HSE03+SOC gives Zr2MoAu (space group P4/mmm) an electronic DOS in a window of about ±0.2 eV centered on the Fermi energy of 0.650 states/eV per atom and a Fermi-surface average of vF of 4.380 10⁵ m/s.
HSE06 predicts that a (100)-oriented surface of NbAu4 (space group I4/m) (9.6 Å film) has an electronic DOS in a window of about ±0.2 eV centered on the Fermi energy of 0.452 states/eV per atom.